When vanadium at the Sc position in scandium titanium tin nitride (Sc₂TiSnN) in #123 (1 in 12) is calculated with r2SCAN (remark: doubtful), the substitutional energy is 0.7 eV.

We ran r2SCAN on Sn at the Al position (next to 1 C and 3 N) in Al₈C₃N₄ in #166 (1 in 24) (remark: doubtful) and found that its substitutional energy is 3.1 eV.